amorphous InGaZnO4 (cooled at 3 K/ps), O atom (bonded to 3 In and 1 Zn; 3.40 Å from the defect) at interstitial H (charge -1; as a hydroxyl; nearest metals In at 2.5 Å, In at 2.5 Å, In at 2.7 Å, Zn at 2.8 Å and Zn at 2.8 Å); r2SCAN meta-GGA (remark: not checked against measurements; a learned potential made the glass; it may ionize in a larger cell; metals trap two of the electrons, and in HSE06 such forms are almost never as stable as charge +1; includes a lasting rearrangement of the glass; without the cell's charged background, about 0.2 eV higher per unit of positive charge; with the core hole its sign may differ); initial-state contribution to the O 1s binding energy shift from the average over O atoms in the defect-free film 0.15 eV; initial-state O 1s core-level binding energy shift relative to the same atom in the defect-free structure 0.30 eV